DFT results

| compound | symmetry | case | theory | remark | defect formation energy [eV] |
|---|---|---|---|---|---|
| Al₃GaSb₂As₂ | Amm2, no. 38 | neutral interstitial Sb, 32-atom cell, from the pure elements | PBEsol | - | 3.05 |
| HfSiC₂ | P6₃mc, no. 186 | neutral interstitial H, under +0.8% of biaxial strain in the (0001) plane (on the ordered crystal's own axes), 32-atom cell, from the pure elements | SevenNet-l3i5 (machine-learned potential) | - | -0.57 |
| perovskite MgKF₃ | - | neutral K-site vacancy, 40-atom cell, from the pure elements | r2SCAN | - | 7.32 |
| W₂S₃Se | P3m1, no. 156 | neutral interstitial H, 24-atom cell, from the pure elements | PBE | doubtful: it includes the strain energy of another functional's geometry | 1.77 |